First-principles data

Formula	System	Theory	Remark	Bond distance of the new O–Sn bond in the final state [Å]	Bond distance of the new H–O bond in the final state [Å]
bare rutile SnO2(110)	ligand transfer O* + Hacac → O-H* + acac*, which hands acac to a top Sn atom (originally bonded to 5 O), 1.29 nm² cell	r2SCAN+rVV10	sensitive to the slab's thickness	2.06	0.97